crystal; system; theory; remark; smallest-magnitude principal value of the ¹⁷O hyperfine tensor [MHz]; intermediate-magnitude principal value of the ¹⁷O hyperfine tensor [MHz]; ¹⁷O A-tensor eigenvalue of largest magnitude [MHz]; core contribution to the ¹⁷O Fermi contact term [MHz]
corundum (Al₂O₃); complex of substitutional germanium on the aluminum site and substitutional germanium on the aluminum site, charge +1, spin 1/2, about C3 symmetry, nucleus: O with 3 Al at 1.85 to 2.00 Å and 1 Ge at 1.89 Å, 1.89 Å from the atom with the most spin, mean of 3 alike; HSE06; this charge is never the stable one; -106; -106; -163; 13.6